derived from AMSET without the carriers' screening of phonons (r2SCAN's bands fitted to HSE06's, with spin-orbit coupling), and from the phonons' Boltzmann equation (r2SCAN) predicts that CuCdAlS3 in Cm has a figure of merit zT at 600 K and optimal hole doping, with κl scaled from its 300 K value of 0.17.
r2SCAN+rVV10 predicts that orthorhombic Cd2HgSeTe2 in Cmc2_1, No. 36 has a calculated E_gap of 0.59 eV.